{"formula": "Nb at the Σ7 (0001) twist GB in hcp Ru", "case": "substituting for Ru 3.2 Å from the boundary plane, one solute atom per 1.33 nm²", "xc": "r2SCAN meta-GGA", "remark": "this method missed its lab check", "energy of the segregated solute minus that of the solute on a substitutional site in bulk Ru [eV]": 0.00}